GaInZnO4 (space group R3m), substitutional W on the Zn site (WZn), ordered cell, q = +4, no phonon-electron scattering, n_def = 1e20 cm⁻³, isotropic average
functional: HSE06 (partly with r²SCAN force constants) + T-matrix and Boltzmann transport
remark: the same calculation in r2SCAN missed its lab check on dopants that give free carriers; the real, disordered material conducts heat much less well
phonon thermal conductivity at 300 K with the defect's mass mismatch but unchanged force constants: 19.6 W/(m K)

corundum (Al2O3), substitutional Br on the O site (BrO), q = +1, defect density 1×10²⁰ cm⁻³, without phonon-carrier scattering, orientational average
functional: HSE06 (partly with r²SCAN force constants) + T-matrix and Boltzmann transport
remark: the same calculation in r2SCAN missed its lab check on dopants that give free carriers; the defect's scattering is probably a little low
lattice thermal conductivity at 300 K with a boundary scattering length of 20 nm: 10.4 W/(m K)
lattice thermal conductivity at 300 K with a boundary scattering length of 100 nm: 15.8 W/(m K)
lattice thermal conductivity at 300 K with a boundary scattering length of 1000 nm: 22.7 W/(m K)

4H-SiC, substitutional Zr on the C site (ZrC), 4H, C(k) site, q = +1, 1 unpaired electron, off-center Zr, phonon-carrier scattering neglected, directionally averaged
functional: r²SCAN + T-matrix and Boltzmann transport
remark: this method missed its lab check on dopants that give free carriers; the defect's scattering is probably a little low; leaves out scattering by the defect's spin or reorientation; rough, as it's largely extrapolated to long waves
lattice thermal conductivity (LTC) with 1 × 10^21 defects/cm^3 at T = 300 K: 50.0 W/(m K)

zinc-blende GeSi (space group F-43m), W on Si's site, ordered model, neutral, 2 unpaired electrons, 1e20 defects/cm³
functional: PBEsol (partly with r²SCAN force constants) + T-matrix and Boltzmann transport
remark: the same calculation in r2SCAN missed its lab check; leaves out scattering by the defect's spin or reorientation; from a small supercell, whose images affect the defect strongly; the real, disordered material conducts heat much less well
lattice thermal conductivity at 300 K with a boundary scattering length of 20 nm: 6.72 W/(m K)
lattice thermal conductivity at 300 K with a boundary scattering length of 100 nm: 12.3 W/(m K)
lattice thermal conductivity at 300 K with a boundary scattering length of 1000 nm: 19.1 W/(m K)

ZB GaAs, Li at an interstitial site (Li_i), defects of charge +1 at 1 × 10²⁰ cm⁻³, no scattering by free electrons or holes
functional: HSE06 (partly with r²SCAN force constants) + T-matrix and Boltzmann transport
remark: the same calculation in r2SCAN missed its lab check on dopants that give free carriers; the defect's scattering is probably a little low
κ_lat at 300 K with defect-induced IFC changes alone (defect mass set to zero): 38.8 W/(m K)

wurtzite ZnO (space group P63mc), C on Zn's site, charge +2, C relaxed off the site, no free-carrier scattering, 1e20 defects/cm³, averaged over directions
functional: PBEsol (partly with r²SCAN force constants) + T-matrix and Boltzmann transport
remark: the same calculation in r2SCAN missed its lab check on dopants that give free carriers; the defect's scattering is probably a little low; rough, as an atom is too loosely held to be harmonic
lattice thermal conductivity at 300 K with a boundary scattering length of 20 nm: 6.71 W/(m K)
lattice thermal conductivity at 300 K with a boundary scattering length of 100 nm: 9.54 W/(m K)
lattice thermal conductivity at 300 K with a boundary scattering length of 1000 nm: 11.9 W/(m K)

rock salt MgO, substitutional H on the O site (HO), defects of charge +1 at 1 × 10²⁰ cm⁻³, no scattering by free electrons or holes
functional: r²SCAN + T-matrix and Boltzmann transport
remark: this method missed its lab check on dopants that give free carriers; the defect's scattering is probably a little low
lattice thermal conductivity at 300 K with defect scattering from force-constant changes only: 48.2 W/(m K)

zinc blende BP (space group F-43m), substitutional Ge on the B site (GeB), q = +1, no scattering by free electrons or holes
functional: PBEsol (partly with r²SCAN force constants) + T-matrix and Boltzmann transport
remark: the same calculation in r2SCAN missed its lab check on dopants that give free carriers; from a small supercell, whose images affect the defect strongly
phonon thermal conductivity at 300 K and a defect density of 1 × 10¹⁷ cm⁻³: 491 W/(m K)
300 K lattice thermal conductivity at a defect density of 1E18 cm-3: 458 W/(m K)
κph (T = 300 K, n_def = 1 × 10¹⁹ cm⁻³): 342 W/(m K)
κL at 300 K with 1 × 10²⁰ defects/cm³: 172 W/(m K)
lattice thermal conductivity (LTC) with 1 × 10^21 defects/cm^3 at T = 300 K: 59.4 W/(m K)

wurtzite AlN, H at an interstitial site (H_i), q = -1, defect density 1×10²⁰ cm⁻³, without phonon-carrier scattering, orientational average
functional: PBEsol (partly with r²SCAN force constants) + T-matrix and Boltzmann transport
remark: the same calculation in r2SCAN missed its lab check on dopants that give free carriers; the defect's scattering is probably a little low
κ_lat at 300 K with defect-induced IFC changes alone (defect mass set to zero): 240 W/(m K)

diamond (C), Sb on a lattice site (SbC), q = +1, no scattering by free electrons or holes
functional: r²SCAN + T-matrix and Boltzmann transport
remark: this method missed its lab check on dopants that give free carriers; rough, as it's largely extrapolated to long waves
lattice thermal conductivity (LTC) with 1 × 10^21 defects/cm^3 at T = 300 K: 111 W/(m K)

β-Ga2O3, substitutional Fe on the Ga site (FeGa), octahedral Ga site, charge +2, 3 unpaired electrons, no free-carrier scattering, 1e20 defects/cm³, averaged over directions
functional: r²SCAN + T-matrix and Boltzmann transport
remark: this method missed its lab check on dopants that give free carriers; the defect's scattering is probably a little low; leaves out scattering by the defect's spin or reorientation; the change in the bonds probably reaches beyond the atoms calculated
lattice thermal conductivity at 300 K with defect scattering from force-constant changes only: 16.4 W/(m K)

wurtzite InN (space group P6_3mc), substitutional Mg on the In site (MgIn), q = -1, defect density 1×10²⁰ cm⁻³, without phonon-carrier scattering, orientational average
functional: HSE06 (partly with r²SCAN force constants) + T-matrix and Boltzmann transport
remark: the same calculation in r2SCAN missed its lab check on dopants that give free carriers; the defect's scattering is probably a little low
lattice thermal conductivity at 300 K with defect scattering from force-constant changes only: 105 W/(m K)

wurtzite GaN (space group P63mc), H on N's site, neutral, H relaxed off the site, like an interstitial beside a vacancy, averaged over directions
functional: PBEsol (partly with r²SCAN force constants) + T-matrix and Boltzmann transport
remark: the same calculation in r2SCAN missed its lab check; from a small supercell, whose images affect the defect strongly
phonon thermal conductivity at 300 K and a defect density of 1 × 10¹⁷ cm⁻³: 224 W/(m K)
300 K lattice thermal conductivity at a defect density of 1E18 cm-3: 217 W/(m K)
κph (T = 300 K, n_def = 1 × 10¹⁹ cm⁻³): 173 W/(m K)
κL at 300 K with 1 × 10²⁰ defects/cm³: 79.1 W/(m K)

zinc blende GaP (space group F-43m), substitutional Zr on the Ga site (ZrGa), q = +1, no scattering by free electrons or holes
functional: HSE06 (partly with r²SCAN force constants) + T-matrix and Boltzmann transport
remark: the same calculation in r2SCAN missed its lab check on dopants that give free carriers; the defect's scattering is probably a little low; from a small supercell, whose images affect the defect strongly
phonon thermal conductivity at 300 K and a defect density of 1 × 10¹⁷ cm⁻³: 113 W/(m K)
300 K lattice thermal conductivity at a defect density of 1E18 cm-3: 108 W/(m K)
κph (T = 300 K, n_def = 1 × 10¹⁹ cm⁻³): 79.9 W/(m K)
κL at 300 K with 1 × 10²⁰ defects/cm³: 40.4 W/(m K)
lattice thermal conductivity (LTC) with 1 × 10^21 defects/cm^3 at T = 300 K: 16.4 W/(m K)

bixbyite In2O3 (space group Ia-3), Sc on In's site, C2-symmetric In site, neutral
functional: r²SCAN + T-matrix and Boltzmann transport
remark: this method missed its lab check
phonon thermal conductivity at 300 K and a defect density of 1 × 10¹⁷ cm⁻³: 13.4 W/(m K)
300 K lattice thermal conductivity at a defect density of 1E18 cm-3: 13.4 W/(m K)
κph (T = 300 K, n_def = 1 × 10¹⁹ cm⁻³): 13.4 W/(m K)
κL at 300 K with 1 × 10²⁰ defects/cm³: 13.0 W/(m K)
lattice thermal conductivity (LTC) with 1 × 10^21 defects/cm^3 at T = 300 K: 10.8 W/(m K)

zinc blende AlP, substitutional Sb on the Al site (SbAl), neutral, defect concentration 1 × 10²⁰ cm⁻³
functional: r²SCAN + T-matrix and Boltzmann transport
remark: this method missed its lab check
lattice thermal conductivity at 300 K with a boundary scattering length of 20 nm: 9.95 W/(m K)
lattice thermal conductivity at 300 K with a boundary scattering length of 100 nm: 17.1 W/(m K)
lattice thermal conductivity at 300 K with a boundary scattering length of 1000 nm: 22.4 W/(m K)

zinc-blende AlAs (space group F-43m), N on As's site, neutral, 1e20 defects/cm³
functional: PBEsol (partly with r²SCAN force constants) + T-matrix and Boltzmann transport
remark: the same calculation in r2SCAN missed its lab check
phonon thermal conductivity at 300 K with the defect's mass mismatch but unchanged force constants: 47.5 W/(m K)
lattice thermal conductivity at 300 K with defect scattering from force-constant changes only: 45.3 W/(m K)

c-BN, substitutional C on the B site (CB), 1 × 10²⁰ cm⁻³ neutral defects, each with 1 unpaired spin
functional: PBEsol (partly with r²SCAN force constants) + T-matrix and Boltzmann transport
remark: the same calculation in r2SCAN missed its lab check; leaves out scattering by the defect's spin or reorientation
phonon thermal conductivity at 300 K with the defect's mass mismatch but unchanged force constants: 866 W/(m K)
lattice thermal conductivity at 300 K with defect scattering from force-constant changes only: 634 W/(m K)

monoclinic HfO2, substitutional Ta on the Hf site (TaHf), q = +1, defect density 1×10²⁰ cm⁻³, without phonon-carrier scattering, orientational average
functional: PBEsol (partly with r²SCAN force constants) + T-matrix and Boltzmann transport
remark: the same calculation in r2SCAN missed its lab check on dopants that give free carriers; the change in the bonds probably reaches beyond the atoms calculated; the host's anharmonic force constants fit less well than usual
phonon thermal conductivity at 300 K with the defect's mass mismatch but unchanged force constants: 13.1 W/(m K)

ZB InP, substitutional Li on the In site (LiIn), defects of charge -2 at 1 × 10²⁰ cm⁻³, no scattering by free electrons or holes
functional: HSE06 (partly with r²SCAN force constants) + T-matrix and Boltzmann transport
remark: the same calculation in r2SCAN missed its lab check on dopants that give free carriers; the change in the bonds probably reaches beyond the atoms calculated
phonon thermal conductivity at 300 K with the defect's mass mismatch but unchanged force constants: 36.2 W/(m K)

cassiterite (SnO2), substitutional Ni on the Sn site (NiSn), charge state 0, defect concentration 1×10²⁰ cm⁻³, orientational average
functional: PBEsol (partly with r²SCAN force constants) + T-matrix and Boltzmann transport
remark: the same calculation in r2SCAN missed its lab check
lattice thermal conductivity at 300 K with a boundary scattering length of 20 nm: 9.38 W/(m K)
lattice thermal conductivity at 300 K with a boundary scattering length of 100 nm: 16.6 W/(m K)
lattice thermal conductivity at 300 K with a boundary scattering length of 1000 nm: 25.3 W/(m K)

diamond cubic Si (space group Fd-3m), interstitial B, charge +1, no free-carrier scattering, 1e20 defects/cm³
functional: HSE06 (partly with r²SCAN force constants) + T-matrix and Boltzmann transport
remark: the same calculation in r2SCAN missed its lab check on dopants that give free carriers; from a small supercell, whose images affect the defect strongly
κ_lat at 300 K with defect-induced IFC changes alone (defect mass set to zero): 121 W/(m K)